{"formula": "KEuPdO3", "sg": "C2/m", "case": "Sr substituting for Eu, 1 in 6", "xc": "r2SCAN", "remark": "doubtful: the cell isn't fully relaxed", "calculated max. energy gap near E_F [eV]": 0.357, "calculated ε(lowest unoccupied) − ε(highest occupied) [eV]": 0.000}